Computed values

NaIr(SO4)2 (C2/m); r2SCAN shifted to the HSE06 gap; onset of direct absorption at 1 per μm: 4.16 eV; calculated onset above band gap: 0.43 eV; onset of direct absorption at 10 per μm: 6.07 eV; direct absorption at 589 nm: 0.00 per μm; efficiency of an ideal solar cell 0.5 μm thick by direct absorption: 0.0 %
Na2Bi(AsO4)(CO3) (P21/m); r2SCAN shifted to the HSE06 gap + SOC; onset of direct absorption at 1 per μm: 4.35 eV; calculated onset above band gap: 0.06 eV; onset of direct absorption at 10 per μm: 4.45 eV; direct absorption at 589 nm: 0.00 per μm; efficiency of an ideal solar cell 0.5 μm thick by direct absorption: 0.0 %
KSmMgCl6 (P-31c); r2SCAN+rVV10 shifted to the HSE06 gap (remark: 4f levels left out); onset of direct absorption at 1 per μm: 6.57 eV; calculated onset above band gap: 0.10 eV; onset of direct absorption at 10 per μm: 6.70 eV; direct absorption at 589 nm: 0.00 per μm; efficiency of an ideal solar cell 0.5 μm thick by direct absorption: 0.0 %
Fr5NpO6 (C2/m); r2SCAN shifted to the HSE06 gap + SOC; onset of direct absorption at 1 per μm: 3.43 eV; calculated onset above band gap: 0.54 eV; onset of direct absorption at 10 per μm: 4.58 eV; direct absorption at 589 nm: 0.00 per μm; efficiency of an ideal solar cell 0.5 μm thick by direct absorption: 2.7 %
Mg2ZnO3 (P-3m1); r2SCAN shifted to the HSE06 gap; onset of direct absorption at 1 per μm: 5.50 eV; calculated onset above band gap: 0.53 eV; onset of direct absorption at 10 per μm: 6.01 eV; direct absorption at 589 nm: 0.00 per μm; efficiency of an ideal solar cell 0.5 μm thick by direct absorption: 0.0 %
Cs3Rb4KCl8 (R-3m); r2SCAN+rVV10 shifted to the HSE06 gap; onset of direct absorption at 1 per μm: 6.29 eV; calculated onset above band gap: 0.03 eV; onset of direct absorption at 10 per μm: 7.00 eV; direct absorption at 589 nm: 0.00 per μm; efficiency of an ideal solar cell 0.5 μm thick by direct absorption: 0.0 %
Fr2IF (P4/nmm); r2SCAN+rVV10 shifted to the HSE06 gap; onset of direct absorption at 1 per μm: 4.72 eV; calculated onset above band gap: 0.06 eV; onset of direct absorption at 10 per μm: 5.41 eV; direct absorption at 589 nm: 0.00 per μm; efficiency of an ideal solar cell 0.5 μm thick by direct absorption: 0.0 %
CoThF6 (R-3); r2SCAN+U shifted to the HSE06 gap; onset of direct absorption at 1 per μm: 6.27 eV; calculated onset above band gap: 1.08 eV; onset of direct absorption at 10 per μm: 7.28 eV; direct absorption at 589 nm: 0.00 per μm; efficiency of an ideal solar cell 0.5 μm thick by direct absorption: 0.0 %
CH3CoNa3O7P2 (P21/m); r2SCAN+rVV10 shifted to the HSE06 gap; onset of direct absorption at 1 per μm: 4.84 eV; calculated onset above band gap: 0.14 eV; onset of direct absorption at 10 per μm: 5.38 eV; direct absorption at 589 nm: 0.00 per μm; efficiency of an ideal solar cell 0.5 μm thick by direct absorption: 0.0 %
MgTeO4 (Pbcn); r2SCAN shifted to the HSE06 gap; onset of direct absorption at 1 per μm: 4.20 eV; calculated onset above band gap: 0.31 eV; onset of direct absorption at 10 per μm: 4.96 eV; direct absorption at 589 nm: 0.00 per μm; efficiency of an ideal solar cell 0.5 μm thick by direct absorption: 0.0 %
ZnBeGe2N4 (I-4); r2SCAN shifted to the HSE06 gap; onset of direct absorption at 1 per μm: 3.85 eV; calculated onset above band gap: 0.03 eV; onset of direct absorption at 10 per μm: 4.78 eV; direct absorption at 589 nm: 0.00 per μm; efficiency of an ideal solar cell 0.5 μm thick by direct absorption: 0.2 %
CsRbK2H4 (I4/mmm); r2SCAN+rVV10 shifted to the HSE06 gap; onset of direct absorption at 1 per μm: 3.43 eV; calculated onset above band gap: 0.12 eV; onset of direct absorption at 10 per μm: 4.13 eV; direct absorption at 589 nm: 0.00 per μm; efficiency of an ideal solar cell 0.5 μm thick by direct absorption: 1.6 %
Ce2Te4O11 (C2/c); r2SCAN+U shifted to the HSE06 gap; onset of direct absorption at 1 per μm: 3.15 eV; calculated onset above band gap: 0.12 eV; onset of direct absorption at 10 per μm: 5.63 eV; direct absorption at 589 nm: 0.00 per μm; efficiency of an ideal solar cell 0.5 μm thick by direct absorption: 2.3 %
CdZn3Al8S16 (R3m); r2SCAN shifted to the HSE06 gap; onset of direct absorption at 1 per μm: 3.61 eV; calculated onset above band gap: 0.17 eV; onset of direct absorption at 10 per μm: 4.89 eV; direct absorption at 589 nm: 0.00 per μm; efficiency of an ideal solar cell 0.5 μm thick by direct absorption: 0.9 %
CsRbPdCl4 (Pmmm); r2SCAN+rVV10 shifted to the HSE06 gap; onset of direct absorption at 1 per μm: 4.50 eV; calculated onset above band gap: 1.22 eV; onset of direct absorption at 10 per μm: 4.81 eV; direct absorption at 589 nm: 0.00 per μm; efficiency of an ideal solar cell 0.5 μm thick by direct absorption: 0.1 %
NaCl3 (Pnma); r2SCAN shifted to the HSE06 gap; onset of direct absorption at 1 per μm: 4.07 eV; calculated onset above band gap: 0.12 eV; onset of direct absorption at 10 per μm: 4.12 eV; direct absorption at 589 nm: 0.00 per μm; efficiency of an ideal solar cell 0.5 μm thick by direct absorption: 0.0 %
Ni3MoO4(TeO3)2 (P212121); r2SCAN+U shifted to the HSE06 gap; onset of direct absorption at 1 per μm: 4.03 eV; calculated onset above band gap: 0.04 eV; onset of direct absorption at 10 per μm: 4.33 eV; direct absorption at 589 nm: 0.00 per μm; efficiency of an ideal solar cell 0.5 μm thick by direct absorption: 0.0 %
FrRb2F3 (Immm); r2SCAN shifted to the HSE06 gap; onset of direct absorption at 1 per μm: 7.18 eV; calculated onset above band gap: 0.49 eV; onset of direct absorption at 10 per μm: 8.17 eV; direct absorption at 589 nm: 0.00 per μm; efficiency of an ideal solar cell 0.5 μm thick by direct absorption: 0.0 %
KTlCu2Cl4 (I222); r2SCAN+rVV10 shifted to the HSE06 gap; onset of direct absorption at 1 per μm: 4.18 eV; calculated onset above band gap: 0.25 eV; onset of direct absorption at 10 per μm: 4.24 eV; direct absorption at 589 nm: 0.00 per μm; efficiency of an ideal solar cell 0.5 μm thick by direct absorption: 0.0 %
Cs3K3HgCl8 (R-3m); r2SCAN+rVV10 shifted to the HSE06 gap; onset of direct absorption at 1 per μm: 4.64 eV; calculated onset above band gap: 0.51 eV; onset of direct absorption at 10 per μm: 5.05 eV; direct absorption at 589 nm: 0.00 per μm; efficiency of an ideal solar cell 0.5 μm thick by direct absorption: 0.0 %
LaGa2Br5 (C2/c); r2SCAN+rVV10 shifted to the HSE06 gap; onset of direct absorption at 1 per μm: 3.16 eV; calculated onset above band gap: 0.01 eV; onset of direct absorption at 10 per μm: 3.61 eV; direct absorption at 589 nm: 0.00 per μm; efficiency of an ideal solar cell 0.5 μm thick by direct absorption: 3.0 %
Ra2ZnF6 (I4/mmm); r2SCAN shifted to the HSE06 gap; onset of direct absorption at 1 per μm: 7.68 eV; calculated onset above band gap: 0.61 eV; onset of direct absorption at 10 per μm: 8.32 eV; direct absorption at 589 nm: 0.00 per μm; efficiency of an ideal solar cell 0.5 μm thick by direct absorption: 0.0 %
C11H8O3 (C2/c); r2SCAN+rVV10 shifted to the HSE06 gap; onset of direct absorption at 1 per μm: 3.74 eV; calculated onset above band gap: 0.73 eV; onset of direct absorption at 10 per μm: 3.91 eV; direct absorption at 589 nm: 0.00 per μm; efficiency of an ideal solar cell 0.5 μm thick by direct absorption: 1.9 %
C14H18Br2HgN2 (P-1); r2SCAN+rVV10 shifted to the HSE06 gap; onset of direct absorption at 1 per μm: 4.61 eV; calculated onset above band gap: 0.00 eV; onset of direct absorption at 10 per μm: 5.01 eV; direct absorption at 589 nm: 0.00 per μm; efficiency of an ideal solar cell 0.5 μm thick by direct absorption: 0.0 %